orthorhombic BaSi$_2$O$_5$ by r²SCAN → density 3.76 g/cm³, ΔE vs. competing phases -8 meV per atom, cohesion energy 6.37 eV/atom [expt.: density = 3.7 g/cm³ (sanbornite (β, orthorhombic))]
Hg$_8$CoAs$_7$P$_8$ [P1] by r²SCAN+rVV10 → density 7.26 g/cm³, ΔE vs. competing phases 184 meV per atom, cohesion energy 2.43 eV/atom
LaPtSi [P213] by r²SCAN → density 8.94 g/cm³, ΔE vs. competing phases -59 meV per atom, cohesion energy 6.00 eV/atom, DOS at the Fermi level 0.46 per eV per atom
CrNi$_2$Te$_3$ [P2$_1$/m] by r²SCAN+rVV10 → density 6.91 g/cm³, ΔE vs. competing phases 54 meV per atom, cohesion energy 3.72 eV/atom, DOS at the Fermi level 0.41 per eV per atom